{"compound": "a 5-layer stack of WSe2 in AbA CaC AcA CaC AbA stacking", "system": "sites lettered from the bottom, anions in capitals", "method": "HSE06 on r2SCAN+rVV10 geometries", "remark": "not checked against measurements", "valence band maximum at the Γ point with respect to the top-surface vacuum level [eV]": -5.283, "contribution of layer 1 from the bottom to the valence band maximum [%]": 6, "contribution of layer 2 from the bottom to the valence band maximum [%]": 26, "contribution of layer 3 from the bottom to the valence band maximum [%]": 36, "contribution of layer 4 from the bottom to the valence band maximum [%]": 26, "contribution of layer 5 from the bottom to the valence band maximum [%]": 6}
{"compound": "5-layer stack of BN in Ab Bc Cb Ac Cb stacking", "system": "registry given bottom first, anions in caps", "method": "optB86b-vdW", "remark": "not checked against measurements", "VBM energy with the top-side vacuum level set to zero [eV]": -5.869, "CBM energy referenced to the top-surface vacuum level [eV]": -1.751}
{"compound": "5-layer stack of MoS2 in AbA BcB CbC BcB AbA stacking", "system": "registry given bottom first, anions in caps", "method": "rev-vdW-DF2", "remark": "not checked against measurements", "VBM energy with the top-side vacuum level set to zero [eV]": -5.487, "CBM energy referenced to the top-surface vacuum level [eV]": -4.543}
{"compound": "polar AbA BcB configuration of parallel bilayer WS2", "system": "0.5 GPa out-of-plane compression, bottom-to-top site notation, anions capitalized", "method": "rev-vdW-DF2", "remark": "not checked against measurements", "VBM energy with the top-side vacuum level set to zero [eV]": -5.548, "CBM energy referenced to the top-surface vacuum level [eV]": -4.170}
{"compound": "4-layer MoSe2 with AbA BcB CbC BaB stacking", "system": "registry given bottom first, anions in caps", "method": "r2SCAN+rVV10", "remark": "not checked against measurements", "valence band maximum at the Γ point with respect to the top-surface vacuum level [eV]": -5.297, "contribution of layer 1 from the bottom to the valence band maximum [%]": 7, "contribution of layer 2 from the bottom to the valence band maximum [%]": 34, "contribution of layer 3 from the bottom to the valence band maximum [%]": 44, "contribution of layer 4 from the bottom to the valence band maximum [%]": 15, "conduction-band minimum (CBM) located 0.56 of the way from Γ to K, measured from the upper-surface vacuum level [eV]": -4.173}